First-principles data

We ran optB88-vdW on rev-vdW-DF2 geometries on an ordered monolayer of the thiol C12H10S (R-SH → RS* + H*, R = biphenyl-4-yl, H* on a surface anion) on adsorbate-free wurtzite-structure ZnO(10-10) (remark: this kind of calculation missed its lab check) and found that its surface coverage that minimizes the energy per molecule (out of 2.39, 2.98 and 3.98) is 2.98 molecules/nm².

When an ordered monolayer of the alcohol C18H38O (R-OH → RO* + ½ H2, R = octadecyl) on bare RuAl(110) surface is calculated with rev-vdW-DF2 (remark: this kind of calculation missed its lab check; r2SCAN+rVV10's magnetism here may be an artefact), the surface coverage that minimizes the energy per molecule (out of 3.19, 3.99 and 5.32) is 3.99 molecules/nm².

When an ordered monolayer of the sulfonic acid C4H10O3S (R-SO3H → RSO3* + ½ H2, R = butyl) on bare NiAl(110) surface is calculated with BEEF-vdW on rev-vdW-DF2 geometries (remark: this kind of calculation missed its lab check), the surface density that minimises the energy per molecule, of the two values 3.46 and 4.33 is 3.46 molecules/nm².

When an ordered monolayer of the carboxylic acid C9H18O2 (R-COOH → RCOO* + H*, R = octyl, H* on a surface anion) on bare GaN(10-10) surface is calculated with rev-vdW-DF2 (remark: this kind of calculation missed its lab check), the surface coverage that minimizes the energy per molecule (out of 2.43, 3.04 and 4.06) is 3.04 molecules/nm².

When an ordered monolayer of the amine C18H39N (R-NH2 → RNH2*, R = octadecyl) on clean Rh(111) is calculated with BEEF-vdW on rev-vdW-DF2 geometries (remark: this kind of calculation missed its lab check), the surface coverage that minimizes the energy per molecule (out of 4.02, 4.6 and 5.36) is 5.36 molecules/nm².

When an ordered monolayer of the carboxylic acid C12H22O2 (R-COOH → RCOO* + ½ H2, R = undec-10-enyl) on clean Pt(111) is calculated with rev-vdW-DF2 (remark: this kind of calculation missed its lab check), the surface coverage that minimizes the energy per molecule (out of 3.75, 4.28 and 5) is 4.28 molecules/nm².